We ran GW (G₀W₀@PBE) on ScAl₂N₃ in P3m1 (+3% uniaxial strain along [0001]) and found that its calculated energy gap is 4.1 eV.